At the PBEsol (partly with r²SCAN force constants) + T-matrix and Boltzmann transport level, Pd on Mg's site in MgO (space group Fm-3m) (neutral, 2 unpaired electrons, 1e20 defects/cm³, 300 K, relaxation-time approximation) (remark: the same calculation in r2SCAN missed its lab check; leaves out scattering by the defect's spin or reorientation) shows a phonon frequency (below which 50% of the heat is carried) of 6.8 THz and a phonon mean free path (below which 50% of the heat is carried) of 22 nm.
According to PBEsol (partly with r²SCAN force constants) + T-matrix and Boltzmann transport, Cr on Al's site in α-Al2O3 (space group R-3c) (charge -1, 4 unpaired electrons, no free-carrier scattering, 1e20 defects/cm³, 300 K, relaxation-time approximation) (remark: the same calculation in r2SCAN missed its lab check on dopants that give free carriers; the defect's scattering is probably a little low; leaves out scattering by the defect's spin or reorientation; sensitive to a small gap between the defect's levels) has a phonon frequency (below which 50% of the heat is carried) of 4.1 THz and a phonon mean free path (below which 50% of the heat is carried) of 47 nm.
According to HSE06 (partly with r²SCAN force constants) + T-matrix and Boltzmann transport, the Ni_Si defect in 4H-silicon carbide (4H polytype, hexagonal (h) Si site, charge -2, 2 unpaired electrons, no free-carrier scattering, 1e20 defects/cm³, 300 K, relaxation-time approximation) (remark: the same calculation in r2SCAN missed its lab check on dopants that give free carriers; the defect's scattering is probably a little low; leaves out scattering by the defect's spin or reorientation; from a small supercell, whose images affect the defect strongly) has a phonon frequency (below which 50% of the heat is carried) of 2.4 THz and a phonon mean free path (below which 50% of the heat is carried) of 1900 nm.
At the r²SCAN + T-matrix and Boltzmann transport level, the Ti_i defect in cubic boron phosphide (charge +1, 3 unpaired electrons, no free-carrier scattering, 1e20 defects/cm³, 300 K, relaxation-time approximation) (remark: this method missed its lab check on dopants that give free carriers; leaves out scattering by the defect's spin or reorientation) shows a phonon frequency (below which 50% of the heat is carried) of 3.4 THz and a phonon mean free path (below which 50% of the heat is carried) of 800 nm.